Computed values

Q: What does HSE06 give for monoclinic AlB3PAs3 (Pm)?
A: The V/N is 15.2 Å³ per atom.